First-principles data

## ordered Ga0.75Al0.25P0.25Sb0.75 (space group No. 156), (11-20) surface, 6.3 Å film
HSE06 results
γ_surf: 0.50 J m-2

## In4AlP2As3 (space group Cm), (010) surface, 4.2 Å film
LDA results
remark: doubtful: it includes the strain energy of another functional's geometry
γ_surf: 0.62 J m-2

## MoCrC (space group No. 156), (11-20) surface, 4.4 Å film
PBEsol results
γ_surf: 3.47 J m-2

## Mg2GeSiO6 (space group P21/c), (010) surface, 10.1 Å film
PBEsol results
γ_surf: 1.46 J m-2

## Co2PdNi5 (space group R3m), (11-20) surface, 6.3 Å film
EAM (force field) results
γ_surf: 1.96 J m-2

## Hf2TiO6 (space group P42/mnm), (001) surface, 4.7 Å film
MACE-MPA-0 (machine-learned potential) results
γ_surf: 2.44 J m-2

## YPt2Cu2 (space group No. 139), (1 0 0) surface, 3.7 Å film
HSE12s results
remark: doubtful: it includes the strain energy of another functional's geometry
γ_surf: 1.39 J m-2

## LaRh2SbAs (space group No. 129), (1 0 0) surface, 6.6 Å film
LDA results
remark: doubtful: it includes the strain energy of another functional's geometry
γ_surf: 1.39 J m-2

## Nb2WCrC2 (space group No. 99), (1 1 0) surface, 6.7 Å film
HISS results
remark: doubtful: it includes the strain energy of another functional's geometry
γ_surf: 2.43 J m-2

## Ba2Cu4Zn5 (space group C2/m), (001) surface, 12.4 Å film
PBEsol results
γ_surf: 0.83 J m-2

## Cr3Co (space group No. 63), (0 0 1) surface, 6.0 Å film
r2SCAN results
remark: doubtful: it includes the strain energy of another functional's geometry
γ_surf: 2.96 J m-2

## Ta2Nb3Ru (space group No. 65), (0 1 0) surface, 6.8 Å film
PBEsol results
γ_surf: 2.64 J m-2

## ordered In0.75Ga0.25Te (space group No. 166), (11-20) surface, 10.7 Å film
r2SCAN results
γ_surf: 0.28 J m-2

## L12 NbRh3, (3 1 1) surface, 7.0 Å film
HSE06 results
remark: doubtful: it includes the strain energy of another functional's geometry
γ_surf: 2.96 J m-2

## LaNiCuSi2 (space group I-4m2), (100) surface, 6.1 Å film
r2SCAN+SOC results
γ_surf: 1.56 J m-2

## In2Al2AsSb3 (space group P1), (010) surface, 6.6 Å film
PET-OMAD-S+D3(BJ) (machine-learned potential) results
γ_surf: 0.76 J m-2